Simulation summary

hydroxylated α-cristobalite SiO2(101) (single silanols, 4.9 OH/nm²), band of the rock of CH3 bonded to Si (the highest in wavenumber of 3 such; 3 modes per cell) at the reacting site before the step O-SiMe3* + InMe3 → O-InMe2* + SiMe4 (earlier: SiMe3(NMe2) binds at O-H and loses NMe2 as HNMe2), 1.6 nm² cell; PBEsol (remark: not checked against measurements); infrared intensity per cell for polarization perpendicular to the surface: 48 km/mol